Computed values

formula; space group; method; La 5d projected DOS at the Fermi level (states/eV per La atom); La 4f projected DOS at the Fermi level (states/eV per La atom); In 5s projected DOS at the Fermi level (states/eV per In atom); In 5p projected DOS at the Fermi level (states/eV per In atom); Al 3p projected DOS at the Fermi level (states/eV per Al atom)
AlIn8La2; No. 123; r²SCAN; 0.48; 0.15; 0.091; 0.28; 0.15